DFT results

According to DFT-LDA, the (10-10) surface of SrMgAu2Ga2 (P-3m1) (11.6 Å film) has an electron work function of 4.32 eV.